DFT results

Task: estimate the PET-MAD result for the (110) surface of ScAg2 (I4/mmm).
Answer: adsorption energy of whole H2O by a learned potential, which relaxed the structures -1.10 eV

Q: What does r²SCAN give for MnNdSi (P4/nmm)?
A: The volume is 21.0 Å³/atom.